{"compound": "TiNb2Al8", "space_group": "C2/m", "method": "DFT-LDA", "N(E) within ~0.4 eV of EF [states/eV per atom]": 0.471}
{"compound": "GeSi5N8", "space_group": "Pm", "method": "HSE06@PBE", "calculated largest energy gap near the Fermi level [eV]": 5.458, "calculated E_LUMO − E_HOMO [eV]": 5.458}
{"compound": "MgSb2O6", "space_group": "P42/mnm", "method": "GGA-PBEsol", "lattice parameter a [Å]": 4.688, "cell parameter along the c axis [Å]": 9.332, "measured": "a = 4.68, c = 9.21 Å (bystromite, natural mineral)"}
{"compound": "ZrSnSe4", "space_group": "P2/m", "system": "sheet, 1 layer", "method": "PET-OMat-S (machine-learned potential)", "remark": "doubtful: it includes the strain energy of another functional's geometry", "E_form [eV atom⁻¹]": -0.79}
{"compound": "chloromagnesite (MgCl2)", "method": "DFT-LDA", "E_form [eV atom⁻¹]": -2.01, "measured": "formation enthalpy = -644 kJ/mol (298 K)"}
{"compound": "Fe7CoNi6", "space_group": "P4/mmm", "system": "Cu replacing Ni (site 2 of 3), 8.33% Cu-doped", "method": "GGA-PBEsol", "remark": "doubtful: differences from other cells or methods may come from unequal k-meshes, smearings or other settings", "spin polarisation near the Fermi level [%]": -26.38, "total spin moment ms of the cell [μB]": 45.33, "highest spin moment of any atom [μB]": 2.558}
{"compound": "Li2TaNbO6", "space_group": "R-3", "method": "optB88-vdW", "calculated largest energy gap near the Fermi level [eV]": 2.779, "calculated E_LUMO − E_HOMO [eV]": 2.779}
{"compound": "WC-type TaC", "system": "neutral Ta monovacancy, supercell size: 36 atoms", "method": "DFT-LDA", "average outward breathing displacement of the defect's nearest neighbours [Å]": 0.171, "maximum atomic displacement in the host lattice [Å]": 0.182}
{"compound": "2H-MoSe2", "space_group": "P63/mmc", "system": "Sb substituting for Mo, 1 in 8", "method": "r²SCAN+D3(BJ)", "total spin moment ms of the cell [μB]": 1.001, "highest spin moment of any atom [μB]": 0.297}
{"compound": "Pt", "space_group": "Fm-3m", "system": "(001) surface, 4.0 Å film", "method": "GGA-PBEsol", "remark": "doubtful: it includes the strain energy of another functional's geometry", "surface energy per unit area [J m-2]": 2.28, "measured": "Pt (Fm-3m): mean surface energy = 2.28 J/m² (at the melting point)"}
{"compound": "KMgBi", "system": "slab cut parallel to the (100) plane, slab thickness of about 7 Å, indexed in the ordered cell, K atoms nearest the surface replaced with Tl", "method": "r²SCAN", "calculated bandgap energy [eV]": 0.47}
{"compound": "Cd3ZnS4", "space_group": "P-43m", "system": "Li replacing Zn, sublattice concentration 1/4", "method": "vdW-DF-cx", "calculated largest energy gap near the Fermi level [eV]": 1.525, "calculated E_LUMO − E_HOMO [eV]": 0.000}